First-principles data

[r²SCAN+U] potassium manganese aluminum oxide K2MnAlO4 in I-4, neutral vacancy on the O sublattice: vacancy-induced Δμ_tot = 0.00 μB